First-principles data

r2SCAN meta-GGA run on AsAuO2Zr4 (P-6m2, #187) finished: electronic density of states near the Fermi level (within about 0.2 eV) = 0.432 states/eV per atom